Calculated properties

crystal  symmetry  method  result
RbSr2NpO6  P2_1/c, monoclinic  r²SCAN  Np–O nearest-neighbor distance 1.98 angstrom; Sr–O nearest-neighbor distance 2.48 angstrom; Rb–O nearest-neighbor distance 2.62 angstrom
Mg2Cu3Ga2  C2/m, monoclinic  r²SCAN  average net Bader charge per Mg atom 1.59 e; average net Bader charge per Cu atom -0.59 e; average net Bader charge per Ga atom -0.70 e